Computed values

monoclinic MgAlSe₂I (P2/m) ([001], [010] shear strain component = +1.8%) was studied in GW (G₀W₀@PBEsol), where its computed smallest direct gap equals 2.435 eV.